First-principles data

compound, symmetry, case, method, electron affinity [eV]
YSc2InAlN5, #44, "(010) slab, film thickness 4.6 Å", DFT (PBEsol), 2.7